First-principles data

Formula & Space group & Case & Functional & Remark & Result \\
\hline
SrLa$_2$Ag$_2$Al$_7$ & C2/m, monoclinic & neutral interstitial H, supercell size: 36 atoms & DFT (r2SCAN) & - & density of states N(E) averaged over approximately E$_F$ ± 0.4 eV 0.385 states/eV per atom \\
In$_2$AlPAs$_2$ & P-3m1, trigonal & - & LAK & - & density of states N(E) averaged over approximately E$_F$ ± 0.4 eV 0.393 states/eV per atom \\
Ca$_2$ScPd$_3$As$_4$ & P-4m2, tetragonal & - & TM & - & density of states N(E) averaged over approximately E$_F$ ± 0.4 eV 0.381 states/eV per atom \\
Mg$_3$WRh$_4$ & I4/mmm, tetragonal & - & r²SCAN+SOC & - & density of states N(E) averaged over approximately E$_F$ ± 0.4 eV 0.366 states/eV per atom \\
MgRhZn & I4mm, tetragonal & Ga-for-Zn substitution, 1 of 9 replaced & HSEsol & - & density of states N(E) averaged over approximately E$_F$ ± 0.4 eV 0.215 states/eV per atom \\
Ta2Ru3Co3 & P-4m2 & Nb substituting for Ta (next to 8 Co and 4 Ru), 1 in 8 & rev-vdW-DF2 & - & density of states N(E) averaged over approximately E$_F$ ± 0.4 eV 1.104 states/eV per atom \\
HfCoNi$_3$Ga$_3$ & I2$_1$2$_1$2$_1$, orthorhombic & - & DFT (r2SCAN) & - & density of states N(E) averaged over approximately E$_F$ ± 0.4 eV 0.617 states/eV per atom; excess enthalpy over a mechanical mixture of P4/mmm HfCo$_4$Ga$_3$ and P4/mmm HfNi$_4$Ga$_3$ 11.99 meV atom⁻¹ \\
ordered Hf$_{0.25}$Zr$_{0.75}$As$_{0.125}$P$_{0.875}$ & P4/mmm, tetragonal & widely separated impurity pair & SCAN+rVV10 & - & density of states N(E) averaged over approximately E$_F$ ± 0.4 eV 0.428 states/eV per atom \\
Zr$_2$RuPd & P4/mmm, tetragonal & - & DFT (r2SCAN) & - & density of states N(E) averaged over approximately E$_F$ ± 0.4 eV 0.803 states/eV per atom \\
NiPd$_2$Fe & P4/mmm, tetragonal & - & hybrid DFT (HSE06) & - & density of states N(E) averaged over approximately E$_F$ ± 0.4 eV 0.411 states/eV per atom; spin polarization near the Fermi level -55.87 %; maximum atom-resolved spin moment 3.701 μ_B \\
Y$_7$Ga$_3$N$_2$ & P2/m, monoclinic & Si-for-Ga substitution (12-fold site), 1 of 6 replaced & hybrid DFT (HSE06) & - & density of states N(E) averaged over approximately E$_F$ ± 0.4 eV 0.343 states/eV per atom \\
Nb$_{11}$W & Immm, orthorhombic & neutral vacancy on the Nb sublattice (site 4 of 5), supercell size: 36 atoms & DFT (PBEsol) & - & density of states N(E) averaged over approximately E$_F$ ± 0.4 eV 1.242 states/eV per atom \\
Y$_8$Si$_3$Te$_3$Se & R-3m, rhombohedral & neutral vacancy on the Si sublattice, supercell size: 30 atoms & rev-vdW-DF2 & - & density of states N(E) averaged over approximately E$_F$ ± 0.4 eV 0.482 states/eV per atom \\
ordered SrMg$_{0.5}$Zn$_{0.5}$ & Fm-3m, cubic & Li-for-Mg substitution, 1 of 8 replaced & DFT (r2SCAN) & - & density of states N(E) averaged over approximately E$_F$ ± 0.4 eV 0.786 states/eV per atom \\
Nb$_5$Mo$_7$Pt$_2$Al$_2$ & Pm, monoclinic & neutral vacancy on the Al sublattice (next to 7 Mo and 5 Nb), supercell size: 32 atoms & DFT (r2SCAN) & - & density of states N(E) averaged over approximately E$_F$ ± 0.4 eV 0.924 states/eV per atom \\
SrMgIn$_3$ & I-4m2, tetragonal & Pb-for-In substitution (5-fold site), 1 of 15 replaced & hybrid DFT (HSE06) & - & density of states N(E) averaged over approximately E$_F$ ± 0.4 eV 0.251 states/eV per atom \\
ScRu$_2$Ga$_2$ & P4/mbm, tetragonal & neutral antisite Sc on the Ru sublattice, supercell size: 30 atoms & hybrid DFT (HSE06) & - & density of states N(E) averaged over approximately E$_F$ ± 0.4 eV 0.346 states/eV per atom \\
ScIBr & P2$_1$/m, monoclinic & - & HSE06+D3(BJ) & - & density of states N(E) averaged over approximately E$_F$ ± 0.4 eV 0.495 states/eV per atom \\
MgTiAuAg & F-43m, cubic & Li-for-Ag substitution, 1 of 8 replaced & DFT (r2SCAN) & - & density of states N(E) averaged over approximately E$_F$ ± 0.4 eV 0.566 states/eV per atom \\
Ag$_{12}$AlSn$_3$ & P4/mmm, tetragonal & Au-for-Ag substitution (site 1 of 5), x_Au = 8.33% & DFT (PBEsol) & doubtful & density of states N(E) averaged over approximately E$_F$ ± 0.4 eV 0.273 states/eV per atom \\
YNb$_2$Ge$_2$ & Fmmm, orthorhombic & - & SOGGA & - & density of states N(E) averaged over approximately E$_F$ ± 0.4 eV 0.347 states/eV per atom \\
BaAg$_2$GaGe & P4/nmm, tetragonal & - & MS-B86bl & - & density of states N(E) averaged over approximately E$_F$ ± 0.4 eV 0.529 states/eV per atom \\
CaCo$_2$B$_2$N & I4/mmm, tetragonal & O-for-N substitution, 1 of 5 replaced & DFT (PBEsol) & - & density of states N(E) averaged over approximately E$_F$ ± 0.4 eV 0.644 states/eV per atom; net μ$_{spin}$ per cell 0.001 μ_B; maximum atom-resolved spin moment 0.000 μ_B \\
L12 Ni$_3$Fe & - & Pt-for-Fe substitution, 1 of 8 replaced & AM05 & - & density of states N(E) averaged over approximately E$_F$ ± 0.4 eV 0.979 states/eV per atom; spin polarization near the Fermi level -57.46 %; net μ$_{spin}$ per cell 35.02 μ_B; maximum atom-resolved spin moment 2.898 μ_B \\